First-principles data

We ran SevenNet-l3i5 (machine-learned potential) on Ta3NbC4 (Pm-3m) (+2.4% biaxial strain in the (001) plane) and found that its lowest zone-center optical phonon frequency (negative if imaginary) is 46.44 cm⁻¹. When SbVO4 (I-4m2, #119) is calculated with SevenNet-0 (machine-learned potential) (remark: not the ground state), the lowest zone-center optical phonon frequency (negative if imaginary) is 147.2 cm⁻¹.